Calculated properties

| crystal | symmetry | method | result |
|---|---|---|---|
| tetragonal Cu3Al3SiSe8 | P-4 | r2SCAN+SOC | enthalpy of formation -0.70 eV per atom |
| monoclinic Ca6Se3S2 | C2/m | PBEsol | compression modulus 47 GPa |